Simulation summary

RuCuAl3 intermetallic [I4mm], (110) surface, thickness t = 4.4 Å by DFT (PBEsol) -> vacuum work function 4.64 eV